Cu diffusion along the (11-21)[1-100] symmetric tilt grain boundary in hcp Ru | r²SCAN (remark: this method missed its lab check) | migration energy of the substitutional copper–ruthenium vacancy complex along [1$\bar{1}$00] 1.39 eV | migration energy of the substitutional copper–ruthenium vacancy complex along [11$\bar{2}$$\bar{6}$] 1.39 eV